Relaxed structures from a DFT study of interstitial Be at the As core of the 30° Shockley partial in BAs (F-43m)

They can include metastable forms and reference structures, such as a clean host or a free molecule. Learned potentials proposed many of the starting structures, and made any amorphous part.

The defect in the dipole's cell (As288B288Be, charge +2), relaxed in r2SCAN:
577
Lattice="18.0959 -16.6167 0.8433 17.1672 16.6167 -0.6945 0 0 13.5337" pbc="T T T"
As 10.552 7.948 -0.268
B 12.526 8.633 -0.171
B 24.257 8.641 -0.211
As 12.544 10.718 -0.151
B 14.578 3.106 -0.055
As 14.524 5.18 -0.115
As 20.398 5.181 -0.095
B 16.482 5.866 -0.094
B 22.338 5.877 -0.139
As 16.463 7.941 -0.108
As 22.316 7.941 -0.15
B 18.419 8.627 -0.105
As 18.426 10.701 -0.081
B 14.519 11.397 -0.091
B 20.38 11.389 -0.101
As 18.51 2.416 -0.02
B 20.446 3.111 -0.047
As 14.57 13.474 -0.02
As 20.412 13.464 -0.047
B 16.543 14.168 0
As 10.871 -0.361 0.097
As 16.669 -0.35 0.088
B 12.797 0.347 0.111
B 18.599 0.342 0.067
B 10.94 -2.463 0.229
B 22.659 -2.409 0.224
As 9.033 -3.262 0.337
As 24.712 -5.855 0.379
B 9.036 -5.301 0.428
As 26.688 -3.021 0.421
As 7.077 -5.929 0.5
B 26.683 -5.133 0.471
B 5.195 -2.462 0.599
As 5.281 -0.366 0.741
B 28.706 -2.377 0.771
B 3.372 0.348 0.816
Be 8.72 -1.015 0.887
As 34.769 -0.354 0.967
B 32.852 0.352 1.018
As 3.546 2.434 1.004
B 5.544 3.116 1.073
As 28.852 -0.299 1.156
As 5.593 5.193 1.154
B 29.116 3.181 1.296
As 29.141 5.231 1.325
B 7.579 5.852 1.318
B 25.254 5.912 1.443
As 25.239 7.96 1.45
B 9.565 8.658 1.389
As 9.62 2.357 1.496
As 27.182 2.519 1.487
As 11.555 5.164 1.496
As 23.322 5.194 1.539
As 13.512 7.943 1.537
As 21.436 2.422 1.645
B 11.594 3.08 1.57
B 23.363 3.127 1.582
As 17.47 5.179 1.608
B 13.523 5.861 1.557
B 19.418 5.867 1.597
As 19.396 7.938 1.584
B 15.478 8.628 1.579
B 21.343 8.626 1.555
As 15.492 10.707 1.603
As 21.341 10.693 1.575
B 17.455 11.394 1.619
B 21.537 0.349 1.728
As 15.578 2.415 1.661
B 17.522 3.106 1.659
As 17.497 13.471 1.682
B 19.455 14.167 1.67
B 17.747 -13.474 1.843
As 13.765 -0.359 1.809
As 19.604 -0.348 1.761
As 25.399 -0.298 1.751
B 15.69 0.342 1.769
As 15.791 -14.173 1.858
As 17.799 -11.4 1.909
B 19.76 -10.711 1.925
B 15.869 -7.946 1.947
As 15.854 -5.876 1.934
B 17.801 -5.185 1.923
As 11.908 -3.136 1.94
As 17.755 -3.112 1.873
B 13.839 -2.432 1.881
B 19.701 -2.421 1.871
B 9.803 0.313 1.879
B 13.916 -10.7 1.959
As 13.922 -8.636 1.977
As 19.781 -8.635 1.951
B 21.745 -7.949 1.993
As 21.74 -5.87 1.974
B 11.947 -5.208 1.984
B 23.703 -5.175 2.037
As 23.67 -3.095 1.965
B 25.622 -2.36 2.022
As 25.695 -8.663 2.138
B 10.027 -7.988 2.075
As 10.021 -5.94 2.091
As 27.677 -5.857 2.206
B 6.12 -5.241 2.22
B 8.046 -2.501 2.166
B 27.167 0.568 2.175
As 6.12 -3.181 2.258
B 29.662 -5.196 2.372
As 29.705 -3.114 2.449
B 31.706 -2.442 2.52
As 2.383 -0.355 2.492
B 0.462 0.351 2.542
B 6.206 0.355 2.465
As 31.901 -0.356 2.693
As 8.015 -0.47 2.801
B 30.022 0.347 2.78
As 6.514 2.41 2.781
As 30.081 2.449 2.931
B 28.172 5.917 3.036
B 8.56 3.026 3.097
B 26.211 3.283 3.139
As 8.571 5.136 3.059
As 26.209 5.288 3.132
As 10.55 7.949 3.116
B 10.548 5.85 3.152
B 22.344 5.874 3.243
As 22.32 7.937 3.233
B 12.524 8.635 3.214
B 24.266 8.626 3.171
As 12.54 10.722 3.236
As 12.623 2.401 3.307
As 24.327 2.456 3.278
B 14.575 3.104 3.328
B 20.454 3.108 3.335
As 14.523 5.178 3.268
As 20.403 5.179 3.287
B 16.48 5.865 3.289
As 16.462 7.94 3.274
B 18.417 8.627 3.278
As 18.424 10.7 3.301
B 14.516 11.398 3.297
B 20.376 11.389 3.284
As 20.405 13.462 3.339
B 18.621 0.343 3.446
B 24.365 0.366 3.39
As 18.517 2.416 3.362
As 14.563 13.476 3.37
B 16.535 14.168 3.39
As 18.7 -14.174 3.526
B 20.673 -13.476 3.546
As 16.688 -0.349 3.468
As 22.48 -0.338 3.458
B 12.779 0.331 3.486
B 14.847 -13.467 3.573
As 14.883 -11.397 3.631
As 20.732 -11.402 3.617
B 16.832 -10.707 3.61
As 16.845 -8.635 3.634
B 18.799 -7.947 3.638
As 18.787 -5.873 3.625
B 14.873 -5.191 3.625
B 20.742 -5.186 3.647
As 14.829 -3.121 3.577
As 20.698 -3.112 3.588
B 10.935 -2.464 3.645
B 16.767 -2.423 3.551
B 22.645 -2.408 3.611
As 10.864 -0.388 3.572
B 22.708 -10.722 3.679
As 11.007 -8.655 3.745
As 22.733 -8.638 3.7
B 12.947 -7.952 3.679
As 12.934 -5.888 3.668
B 24.707 -7.954 3.796
As 24.714 -5.856 3.761
B 9.043 -5.272 3.8
As 9.036 -3.226 3.8
As 26.703 -3.035 3.797
As 7.091 -5.935 3.884
B 26.689 -5.14 3.851
B 5.183 -2.459 3.993
B 27.227 0.562 4.002
B 28.734 -2.395 4.133
As 5.235 -0.36 4.139
B 3.34 0.356 4.211
As 34.746 -0.353 4.376
As 28.985 -0.323 4.419
B 32.822 0.351 4.43
As 3.538 2.44 4.392
B 5.539 3.122 4.467
As 5.59 5.197 4.542
B 29.135 3.188 4.645
As 27.214 2.51 4.72
As 29.148 5.233 4.698
B 7.577 5.854 4.703
B 9.563 8.66 4.774
As 9.629 2.352 4.89
As 11.558 5.164 4.879
As 23.32 5.195 4.931
B 13.525 5.861 4.94
B 25.252 5.912 4.855
As 13.513 7.942 4.92
As 25.24 7.96 4.853
B 21.34 8.62 4.936
As 25.525 -0.283 5.012
As 15.582 2.415 5.042
As 21.432 2.421 5.037
B 11.599 3.081 4.951
B 17.525 3.106 5.04
B 23.357 3.128 4.973
As 17.47 5.178 4.989
B 19.417 5.865 4.978
As 19.394 7.935 4.966
B 15.479 8.627 4.961
As 15.492 10.704 4.986
As 21.336 10.684 4.957
B 17.454 11.392 5.002
B 15.702 0.342 5.145
B 21.518 0.348 5.137
As 17.496 13.467 5.065
B 19.45 14.165 5.054
As 15.784 -14.173 5.249
B 17.742 -13.473 5.234
As 13.783 -0.36 5.176
As 19.595 -0.348 5.164
As 17.796 -11.399 5.295
B 13.92 -10.698 5.338
B 19.758 -10.709 5.311
As 19.781 -8.633 5.335
B 15.87 -7.945 5.33
As 15.855 -5.876 5.319
B 17.801 -5.186 5.308
As 11.928 -3.149 5.325
As 17.755 -3.113 5.258
As 23.683 -3.083 5.343
B 13.852 -2.435 5.265
B 19.699 -2.422 5.257
B 9.845 0.301 5.266
As 13.925 -8.635 5.36
B 21.746 -7.946 5.378
As 21.743 -5.866 5.358
B 11.955 -5.217 5.369
B 23.709 -5.167 5.417
B 25.647 -2.347 5.385
As 25.693 -8.662 5.522
B 10.031 -7.995 5.455
As 10.027 -5.951 5.457
B 8.052 -2.578 5.536
As 27.673 -5.855 5.593
B 6.111 -5.255 5.597
As 6.114 -3.202 5.643
B 29.655 -5.19 5.762
As 29.692 -3.104 5.845
B 6.228 0.338 5.846
B 31.686 -2.434 5.912
As 8.048 -0.562 5.867
As 2.375 -0.356 5.879
B 0.469 0.354 5.926
As 31.804 -0.342 6.109
B 29.852 0.38 6.202
As 6.525 2.4 6.162
As 30.031 2.463 6.323
As 8.572 5.14 6.441
B 28.179 5.899 6.418
B 8.567 3.033 6.478
B 26.272 3.114 6.512
As 26.243 5.196 6.509
B 10.551 5.852 6.534
As 10.552 7.949 6.498
B 22.338 5.876 6.627
As 22.317 7.938 6.616
B 12.526 8.634 6.596
B 24.259 8.638 6.552
As 12.543 10.719 6.616
B 24.514 0.378 6.739
As 12.635 2.404 6.685
As 18.512 2.416 6.746
As 24.35 2.438 6.653
B 14.582 3.107 6.71
B 20.447 3.11 6.72
As 14.527 5.18 6.651
As 20.398 5.18 6.671
B 16.483 5.866 6.672
As 16.463 7.94 6.658
B 18.418 8.626 6.662
As 18.423 10.699 6.685
B 14.518 11.397 6.676
B 20.374 11.386 6.665
As 14.567 13.474 6.748
As 20.399 13.459 6.721
As 22.56 -0.338 6.82
B 18.603 0.342 6.835
B 16.537 14.168 6.769
As 18.703 -14.172 6.911
B 20.674 -13.471 6.934
B 16.766 -2.424 6.938
As 10.923 -0.383 6.922
As 16.677 -0.35 6.856
B 12.816 0.334 6.851
B 14.823 -13.473 6.962
As 14.873 -11.399 7.017
As 20.732 -11.399 7.003
B 16.826 -10.71 6.996
As 16.843 -8.635 7.019
B 18.799 -7.946 7.023
As 18.789 -5.871 7.009
B 14.872 -5.193 7.01
B 20.745 -5.183 7.03
As 14.831 -3.122 6.963
As 20.704 -3.107 6.97
B 10.945 -2.472 7.016
B 22.659 -2.409 6.991
B 22.708 -10.719 7.066
As 11.005 -8.665 7.129
As 22.732 -8.636 7.086
B 12.947 -7.96 7.064
As 12.934 -5.895 7.054
As 24.711 -5.854 7.146
B 24.706 -7.951 7.18
B 9.056 -5.308 7.165
B 26.683 -5.133 7.237
As 9.055 -3.285 7.154
As 26.688 -3.02 7.188
As 7.09 -5.934 7.261
B 5.173 -2.469 7.367
B 28.706 -2.377 7.538
As 5.227 -0.366 7.509
B 3.336 0.356 7.592
As 34.756 -0.353 7.742
B 32.844 0.353 7.79
As 3.542 2.438 7.776
B 5.549 3.113 7.849
As 28.852 -0.299 7.924
As 5.593 5.192 7.925
B 29.115 3.181 8.065
As 29.141 5.231 8.095
B 7.579 5.857 8.085
B 25.254 5.91 8.209
As 25.241 7.958 8.214
B 9.565 8.66 8.156
As 9.649 2.364 8.258
As 27.182 2.519 8.255
B 11.609 3.092 8.328
B 23.363 3.126 8.349
As 11.564 5.171 8.259
As 23.322 5.193 8.306
B 13.528 5.866 8.323
As 13.515 7.946 8.303
As 19.395 7.935 8.35
B 15.48 8.63 8.345
B 21.342 8.622 8.319
As 21.34 10.686 8.337
As 15.58 2.415 8.427
As 21.436 2.421 8.412
B 17.523 3.106 8.426
As 17.47 5.178 8.374
B 19.417 5.866 8.363
As 15.492 10.707 8.37
B 17.454 11.394 8.386
As 17.494 13.47 8.45
B 19.45 14.165 8.437
As 8.09 -0.568 8.496
As 19.603 -0.348 8.531
As 25.399 -0.298 8.518
B 15.695 0.342 8.536
B 21.536 0.349 8.497
As 15.788 -14.172 8.627
B 17.743 -13.472 8.614
As 17.757 -3.112 8.641
B 13.849 -2.434 8.648
B 19.702 -2.421 8.639
As 13.774 -0.359 8.566
B 9.906 0.311 8.561
As 17.797 -11.399 8.678
B 13.916 -10.701 8.727
B 19.758 -10.709 8.695
As 13.923 -8.637 8.746
As 19.78 -8.633 8.72
B 15.869 -7.946 8.715
As 15.854 -5.876 8.703
As 21.739 -5.869 8.743
B 17.801 -5.185 8.692
As 11.924 -3.148 8.704
As 23.669 -3.094 8.733
B 10.03 -7.993 8.839
B 21.744 -7.948 8.762
As 10.024 -5.95 8.841
B 11.952 -5.217 8.752
B 23.702 -5.174 8.804
B 8.069 -2.574 8.825
B 25.621 -2.36 8.789
As 25.694 -8.661 8.905
B 27.166 0.568 8.943
As 27.677 -5.856 8.973
B 6.116 -5.252 8.975
As 6.127 -3.198 9.008
B 29.662 -5.195 9.14
As 29.705 -3.114 9.217
B 6.343 0.314 9.179
B 31.705 -2.442 9.289
As 2.376 -0.356 9.265
B 0.457 0.352 9.314
As 31.897 -0.356 9.464
B 30.02 0.347 9.55
As 6.554 2.384 9.533
As 30.08 2.45 9.7
B 8.577 3.034 9.849
As 8.577 5.141 9.819
B 28.17 5.922 9.807
B 26.21 3.285 9.907
As 26.208 5.29 9.9
B 10.553 5.854 9.915
As 10.553 7.952 9.882
B 24.266 8.626 9.935
As 24.327 2.457 10.045
As 14.525 5.179 10.034
B 22.344 5.873 10.009
As 16.463 7.941 10.041
As 22.32 7.937 9.999
B 12.526 8.637 9.981
B 18.418 8.627 10.045
As 12.542 10.724 10.003
B 20.379 11.388 10.046
As 12.625 2.405 10.067
As 18.516 2.416 10.13
B 14.577 3.105 10.094
B 20.453 3.108 10.102
As 20.402 5.178 10.054
B 16.481 5.866 10.056
As 18.426 10.701 10.067
B 14.517 11.399 10.064
As 14.564 13.477 10.139
As 20.412 13.462 10.098
As 16.682 -0.349 10.239
As 22.48 -0.338 10.226
B 12.764 0.333 10.232
B 18.617 0.343 10.217
B 24.365 0.367 10.158
B 16.536 14.169 10.159
As 18.699 -14.174 10.295
B 14.846 -13.466 10.343
B 20.675 -13.475 10.316
As 14.831 -3.119 10.345
B 16.767 -2.423 10.321
As 10.847 -0.384 10.271
As 14.882 -11.396 10.4
As 20.732 -11.401 10.386
B 16.831 -10.707 10.379
B 22.709 -10.723 10.447
As 16.845 -8.634 10.403
B 12.947 -7.952 10.449
B 18.799 -7.946 10.407
As 12.933 -5.89 10.436
As 18.787 -5.872 10.393
B 14.872 -5.19 10.395
B 20.742 -5.185 10.415
As 20.697 -3.112 10.357
B 10.931 -2.46 10.384
B 22.645 -2.408 10.379
As 11.004 -8.648 10.515
As 22.733 -8.639 10.468
As 24.714 -5.856 10.529
B 9.039 -5.261 10.537
As 9.025 -3.211 10.501
B 24.707 -7.953 10.564
As 7.09 -5.935 10.641
B 26.689 -5.14 10.618
As 26.703 -3.035 10.565
B 5.195 -2.47 10.741
B 27.226 0.563 10.77
B 28.733 -2.395 10.901
As 5.32 -0.379 10.863
B 3.399 0.346 10.943
As 34.748 -0.354 11.146
As 3.556 2.431 11.149
As 28.983 -0.323 11.188
B 32.823 0.351 11.199
B 5.558 3.103 11.221
As 5.598 5.186 11.302
B 29.134 3.189 11.414
As 27.213 2.511 11.487
As 29.147 5.235 11.467
B 7.582 5.852 11.466
B 9.565 8.66 11.541
As 9.63 2.368 11.632
As 11.561 5.169 11.644
B 25.252 5.916 11.623
As 25.237 7.965 11.62
B 11.598 3.088 11.711
B 23.357 3.13 11.741
As 23.319 5.197 11.699
B 13.527 5.864 11.706
B 19.417 5.865 11.745
As 13.515 7.944 11.687
As 19.394 7.935 11.732
B 15.481 8.628 11.728
B 21.34 8.621 11.702
As 21.337 10.684 11.722
As 25.525 -0.283 11.78
As 15.577 2.416 11.809
As 21.432 2.422 11.805
B 17.522 3.105 11.808
As 17.469 5.178 11.757
As 15.495 10.705 11.753
B 17.458 11.393 11.768
As 17.505 13.469 11.831
B 19.464 14.166 11.817
As 13.752 -0.358 11.941
As 19.593 -0.347 11.932
B 9.843 0.321 11.908
B 15.684 0.344 11.916
B 21.518 0.349 11.905
As 15.784 -14.173 12.017
B 17.743 -13.474 12.001
As 17.754 -3.113 12.026
B 13.844 -2.431 12.03
B 19.698 -2.421 12.026
As 17.797 -11.4 12.063
B 13.919 -10.697 12.107
B 19.759 -10.71 12.078
As 13.924 -8.634 12.128
As 19.781 -8.633 12.103
B 15.869 -7.944 12.098
B 21.747 -7.946 12.144
As 15.853 -5.875 12.087
As 21.744 -5.866 12.125
B 11.948 -5.21 12.135
B 17.8 -5.185 12.076
As 11.919 -3.142 12.07
As 23.683 -3.082 12.11
B 10.022 -7.977 12.226
As 10.013 -5.922 12.219
B 23.709 -5.168 12.185
B 8.046 -2.591 12.2
B 25.647 -2.347 12.152
As 25.695 -8.664 12.288
As 27.674 -5.855 12.36
B 6.113 -5.256 12.358
As 6.115 -3.206 12.392
B 29.656 -5.19 12.529
As 8.076 -0.563 12.462
As 29.692 -3.104 12.612
As 2.416 -0.357 12.63
B 6.261 0.328 12.595
B 31.687 -2.435 12.679
B 0.495 0.351 12.683
As 31.804 -0.343 12.876
As 6.534 2.389 12.924
B 29.853 0.38 12.969
As 30.031 2.462 13.089
B 8.563 3.023 13.235
As 8.573 5.135 13.206
B 28.177 5.906 13.185
B 26.272 3.115 13.279
As 26.242 5.199 13.276
B 10.55 5.849 13.3
As 24.35 2.439 13.42
B 24.515 0.378 13.506
As 12.623 2.411 13.456
As 22.561 -0.338 13.586
As 18.712 -14.175 13.673
B 14.823 -13.473 13.729
B 20.683 -13.479 13.693
As 14.824 -3.119 13.729
As 20.705 -3.107 13.737
B 16.761 -2.423 13.704
As 14.874 -11.399 13.784
As 20.737 -11.404 13.766
B 16.827 -10.71 13.762
B 22.712 -10.724 13.826
As 16.844 -8.636 13.786
As 22.734 -8.64 13.849
B 12.944 -7.955 13.831
B 18.799 -7.946 13.789
As 12.928 -5.889 13.82
As 18.789 -5.872 13.775
B 14.868 -5.19 13.777
B 20.746 -5.183 13.797
As 11.001 -8.655 13.896
B 24.707 -7.953 13.946
